{"compound": "adsorbate-free Co(0001)", "system": "surface Co atom (bonded to 9 Co, and to N of the adsorbate; 0.2 Å above the adsorbate-free surface's top heavy atom) beside intact adsorbed BuNH2, coverage = 1.19/nm2", "method": "PBEsol ΔSCF on r2SCAN+rVV10 geometries", "remark": "its lab check passed, but had no case like this; about the mean of a spin-split line", "Co 2p3/2 CLS relative to the substrate component [eV]": -0.11}
{"compound": "hydroxylated alpha-phase Al2O3 (0001) with 15.3 × 10¹⁴ bridging OH groups per cm²", "system": "Co atom (in C2CoO2; bonded to 2 C, and to 2 O of the surface) of the adsorbed product of the step O-H* + CoCp(CO)2 → O-Co(CO)2* + CpH, coverage = 0.73/nm2", "method": "HSE06 ΔSCF on r2SCAN+rVV10 geometries", "remark": "not checked against measurements; the product may have lower forms; less sure, as electrons probably drifted into a level that the hole pulls down; less sure for a transition metal in a compound", "ΔBE(Co 2p3/2) relative to Co coordinated to 7 C in gaseous CoCp(CO)2 [eV]": -1.39}